Simulation summary

hexagonal Ca3NiIn3Sn2 (P-62m, no. 189) was studied in DFT-r2SCAN, where its reflectivity for light of wavelength 450 nm equals 52 %, its reflectivity for light of wavelength 550 nm equals 55 %, its reflectivity for light of wavelength 633 nm equals 63 % and its reflectivity for light of wavelength 650 nm equals 63 %.
monoclinic Sc8P4S3 (C2/m, no. 12) was studied in DFT-r2SCAN, where its reflectivity for light of wavelength 450 nm equals 31 %, its reflectivity for light of wavelength 550 nm equals 29 %, its reflectivity for light of wavelength 633 nm equals 24 % and its reflectivity for light of wavelength 650 nm equals 25 %.
orthorhombic W3CrB3 (Cmcm, no. 63) was studied in DFT-r2SCAN, where its reflectivity for light of wavelength 450 nm equals 50 %, its reflectivity for light of wavelength 550 nm equals 53 %, its reflectivity for light of wavelength 633 nm equals 60 % and its reflectivity for light of wavelength 650 nm equals 62 %.
Within DFT-r2SCAN, Ba2Pd2Ga (C2/c) is found to have a reflectivity for light of wavelength 450 nm of 46 %, a reflectivity for light of wavelength 550 nm of 52 %, a reflectivity for light of wavelength 633 nm of 56 % and a reflectivity for light of wavelength 650 nm of 56 %.
Within r2SCAN+rVV10, orthorhombic Sr3Pd2Bi3 (Cmcm, no. 63) is found to have a reflectivity for light of wavelength 450 nm of 43 %, a reflectivity for light of wavelength 550 nm of 39 %, a reflectivity for light of wavelength 633 nm of 41 % and a reflectivity for light of wavelength 650 nm of 42 %.
cubic HfNiIrAl (F-43m, no. 216) was studied in DFT-r2SCAN, where its reflectivity for light of wavelength 450 nm equals 37 %, its reflectivity for light of wavelength 550 nm equals 40 %, its reflectivity for light of wavelength 633 nm equals 42 % and its reflectivity for light of wavelength 650 nm equals 42 %.
Within DFT-r2SCAN, tetragonal Hf2ZrRu (P4/mmm, no. 123) is found to have a reflectivity for light of wavelength 450 nm of 51 %, a reflectivity for light of wavelength 550 nm of 53 %, a reflectivity for light of wavelength 633 nm of 55 % and a reflectivity for light of wavelength 650 nm of 55 %.
rhombohedral Y4RuPd2 (R-3m, no. 166) was studied in DFT-r2SCAN, where its reflectivity for light of wavelength 450 nm equals 48 %, its reflectivity for light of wavelength 550 nm equals 44 %, its reflectivity for light of wavelength 633 nm equals 49 % and its reflectivity for light of wavelength 650 nm equals 52 %.
tetragonal PdCu4Ga4 (I4/mmm, no. 139) was studied in DFT-r2SCAN, where its reflectivity for light of wavelength 450 nm equals 62 %, its reflectivity for light of wavelength 550 nm equals 68 %, its reflectivity for light of wavelength 633 nm equals 72 % and its reflectivity for light of wavelength 650 nm equals 73 %.
Within DFT-r2SCAN, TaV3Ga2C2 (P3m1) is found to have a reflectivity for light of wavelength 450 nm of 51 %, a reflectivity for light of wavelength 550 nm of 48 %, a reflectivity for light of wavelength 633 nm of 49 % and a reflectivity for light of wavelength 650 nm of 49 %.
monoclinic Sc4Ru2In5 (P2/m, no. 10) was studied in DFT-r2SCAN, where its reflectivity for light of wavelength 450 nm equals 51 %, its reflectivity for light of wavelength 550 nm equals 54 %, its reflectivity for light of wavelength 633 nm equals 57 % and its reflectivity for light of wavelength 650 nm equals 58 %.
orthorhombic CaRh2Ga3 (Cmcm, no. 63) was studied in DFT-r2SCAN, where its reflectivity for light of wavelength 450 nm equals 43 %, its reflectivity for light of wavelength 550 nm equals 55 %, its reflectivity for light of wavelength 633 nm equals 57 % and its reflectivity for light of wavelength 650 nm equals 57 %.
orthorhombic La3Ru2Ge7 (Cmmm, no. 65) was studied in DFT-r2SCAN, where its reflectivity for light of wavelength 450 nm equals 49 %, its reflectivity for light of wavelength 550 nm equals 52 %, its reflectivity for light of wavelength 633 nm equals 51 % and its reflectivity for light of wavelength 650 nm equals 52 %.
Within DFT-r2SCAN, orthorhombic Hf4GeN2 (Cmcm, no. 63) is found to have a reflectivity for light of wavelength 450 nm of 43 %, a reflectivity for light of wavelength 550 nm of 52 %, a reflectivity for light of wavelength 633 nm of 52 % and a reflectivity for light of wavelength 650 nm of 53 %.
Within DFT-r2SCAN, rhombohedral MgAgAu4Zn2 (R-3m, no. 166) is found to have a reflectivity for light of wavelength 450 nm of 77 %, a reflectivity for light of wavelength 550 nm of 69 %, a reflectivity for light of wavelength 633 nm of 77 % and a reflectivity for light of wavelength 650 nm of 79 %.
Within DFT-r2SCAN, orthorhombic CaIrIn (Pnma, no. 62) is found to have a reflectivity for light of wavelength 450 nm of 57 %, a reflectivity for light of wavelength 550 nm of 59 %, a reflectivity for light of wavelength 633 nm of 57 % and a reflectivity for light of wavelength 650 nm of 58 %.
Within DFT-r2SCAN, tetragonal Ti2Cu (I4/mmm, no. 139) is found to have a reflectivity for light of wavelength 450 nm of 57 %, a reflectivity for light of wavelength 550 nm of 63 %, a reflectivity for light of wavelength 633 nm of 61 % and a reflectivity for light of wavelength 650 nm of 61 %.
Within DFT-r2SCAN, orthorhombic Y2RhCuGa4 (Amm2, no. 38) is found to have a reflectivity for light of wavelength 450 nm of 47 %, a reflectivity for light of wavelength 550 nm of 52 %, a reflectivity for light of wavelength 633 nm of 56 % and a reflectivity for light of wavelength 650 nm of 56 %.
bcc Pb was studied in DFT-r2SCAN, where its reflectivity for light of wavelength 450 nm equals 71 %, its reflectivity for light of wavelength 550 nm equals 65 %, its reflectivity for light of wavelength 633 nm equals 74 % and its reflectivity for light of wavelength 650 nm equals 76 %.
monoclinic Sc3Te2Se (C2/m, no. 12) was studied in DFT-r2SCAN, where its reflectivity for light of wavelength 450 nm equals 25 %, its reflectivity for light of wavelength 550 nm equals 19 %, its reflectivity for light of wavelength 633 nm equals 35 % and its reflectivity for light of wavelength 650 nm equals 39 %.
Within DFT-r2SCAN, orthorhombic LaPtSi2 (Cmcm, no. 63) is found to have a reflectivity for light of wavelength 450 nm of 44 %, a reflectivity for light of wavelength 550 nm of 48 %, a reflectivity for light of wavelength 633 nm of 49 % and a reflectivity for light of wavelength 650 nm of 49 %.
Within r2SCAN+rVV10, hexagonal La4TeS3 (P6_3/mmc, no. 194) is found to have a reflectivity for light of wavelength 450 nm of 20 %, a reflectivity for light of wavelength 550 nm of 13 %, a reflectivity for light of wavelength 633 nm of 53 % and a reflectivity for light of wavelength 650 nm of 58 %.
HfZrCO (R3m) was studied in DFT-r2SCAN, where its reflectivity for light of wavelength 450 nm equals 48 %, its reflectivity for light of wavelength 550 nm equals 63 %, its reflectivity for light of wavelength 633 nm equals 70 % and its reflectivity for light of wavelength 650 nm equals 71 %.
Within DFT-r2SCAN, orthorhombic TbAsSe (Pnma, no. 62) is found to have a reflectivity for light of wavelength 450 nm of 34 %, a reflectivity for light of wavelength 550 nm of 43 %, a reflectivity for light of wavelength 633 nm of 47 % and a reflectivity for light of wavelength 650 nm of 46 %.
Within DFT-r2SCAN, cubic Nb6RhGa (Pm-3, no. 200) is found to have a reflectivity for light of wavelength 450 nm of 64 %, a reflectivity for light of wavelength 550 nm of 65 %, a reflectivity for light of wavelength 633 nm of 68 % and a reflectivity for light of wavelength 650 nm of 69 %.
Within DFT-r2SCAN, tetragonal Hf4TiIn3 (P4/mmm, no. 123) is found to have a reflectivity for light of wavelength 450 nm of 50 %, a reflectivity for light of wavelength 550 nm of 49 %, a reflectivity for light of wavelength 633 nm of 48 % and a reflectivity for light of wavelength 650 nm of 49 %.
BaLa4S5 (C2/m) was studied in r2SCAN+rVV10, where its reflectivity for light of wavelength 450 nm equals 14 %, its reflectivity for light of wavelength 550 nm equals 15 %, its reflectivity for light of wavelength 633 nm equals 38 % and its reflectivity for light of wavelength 650 nm equals 46 %.
Within DFT-r2SCAN, orthorhombic Sc2AuZn (Pmmn, no. 59) is found to have a reflectivity for light of wavelength 450 nm of 42 %, a reflectivity for light of wavelength 550 nm of 41 %, a reflectivity for light of wavelength 633 nm of 45 % and a reflectivity for light of wavelength 650 nm of 46 %.
Cu2Mo3Se4 (P-1) was studied in DFT-r2SCAN, where its reflectivity for light of wavelength 450 nm equals 44 %, its reflectivity for light of wavelength 550 nm equals 44 %, its reflectivity for light of wavelength 633 nm equals 41 % and its reflectivity for light of wavelength 650 nm equals 40 %.
tetragonal BaCa3Pt (I4mm, no. 107) was studied in r2SCAN+rVV10, where its reflectivity for light of wavelength 450 nm equals 49 %, its reflectivity for light of wavelength 550 nm equals 56 %, its reflectivity for light of wavelength 633 nm equals 63 % and its reflectivity for light of wavelength 650 nm equals 64 %.
Within DFT-r2SCAN, CaLaGaAl (F-43m) is found to have a reflectivity for light of wavelength 450 nm of 71 %, a reflectivity for light of wavelength 550 nm of 67 %, a reflectivity for light of wavelength 633 nm of 61 % and a reflectivity for light of wavelength 650 nm of 60 %.
Within r2SCAN+rVV10, monoclinic Y6SnAs2Te3 (C2/m, no. 12) is found to have a reflectivity for light of wavelength 450 nm of 31 %, a reflectivity for light of wavelength 550 nm of 31 %, a reflectivity for light of wavelength 633 nm of 32 % and a reflectivity for light of wavelength 650 nm of 32 %.